Task: estimate the HSE06 result for AlIn7Sb8 in Amm2 (-3% uniaxial strain along [010]).
Answer: theoretical direct band gap 0.432 eV, strain energy 6.710 meV/atom and σ (uniaxial, tension positive) -2.112 GPa

Q: What does SevenNet-l3i5 (machine-learned potential) give for NbTa4C5 in I4/m?
A: The incompressibility is 321 GPa.

Q: What does r2SCAN give for Cu5AuAg2 in Amm2?
A: The unit-cell edge length a is 3.796 Å, the b-axis length is 7.488 Å, the c is 7.739 Å, the D_calc is 11.03 g/cm³, the average nearest-neighbor distance ⟨dNN⟩ is 2.639 Å and the shortest Cu nearest-neighbour distance is 2.615 Å.

Q: What does r2SCAN give for CuIr4MnGe2 in P4/mmm (remark: not the ground state)?
A: The D_calc is 15.65 g/cm³, the average nearest-neighbor distance ⟨dNN⟩ is 2.607 Å, the unit-cell edge length a is 4.272 Å, the c is 6.004 Å and the mean Ge-site bond distance (CN = 8) is 2.611 Å.

Task: estimate the PET-OMAD-S (machine-learned potential) result for In2ZnY in P4/nmm.
Answer: C44 17.84 GPa, Poisson's ratio (Voigt–Reuss–Hill average) 0.303, polycrystalline longitudinal sound velocity 3.628 km s⁻¹, vt (polycrystal) 1.929 km s⁻¹ and elastic-constant Debye temperature TD 227.7 K

Task: estimate the mBEEF result for CdKRbO2 in I4mm (-3% biaxial strain in the (001) plane).
Answer: directional harmonic mean hole mass ⟨1/mh*⟩⁻¹ 2.325 m_e, strain energy 6.499 meV/atom and mean in-plane normal stress in the tension-positive convention -1.379 GPa

Task: estimate the LDA result for spinel Ga2ZnO4 in Fd-3m (+0.8% uniaxial strain along [001]) (remark: doubtful).
Answer: directional harmonic mean hole mass ⟨1/mh*⟩⁻¹ 1.624 m_e

Q: What does PET-OMat-S (machine-learned potential) give for Cu3Mg3Sb4 in P-43m?
A: The incompressibility is 51 GPa.